Calculated properties

Formula; Space group; System; Method; Remark; Result
hexagonal Br2PPbSc; P-6m2, hexagonal; at 4.5 GPa; rVV10; without LO-TO splitting; highest phonon wavenumber at q = 0 (without LO–TO splitting) 435 cm⁻¹
monoclinic ordered Sn0.25Si0.75O2; C2/m, monoclinic; -1% biaxial strain in the (010) plane; r2SCAN; -; V/N 8.7 Å³ per atom
orthorhombic AgBiK2; Cmcm, orthorhombic; +0.75% uniaxial strain along [100]; PBE; -; "unit-cell edge length a 10.87 Å; b-axis lattice constant 8.468 Å; cell length c 6.467 Å; D_calc 4.409 g/cc; mean nearest-neighbour distance 3.252 Å; distance from bismuth to the closest atom in its first coordination shell 2.820 Å"
CuAu-ordered Ga0.5Al0.5As; P-4m2, tetragonal; -; PBE; -; V/N 23.7 Å³ per atom